A Ni atom (bonded to 4 C) of gaseous tetracarbonylnickel (Ni(CO)4) (molecule in vacuo) was studied in r²SCAN+rVV10, where its bond length d(Ni-C) equals 1.79 angstrom.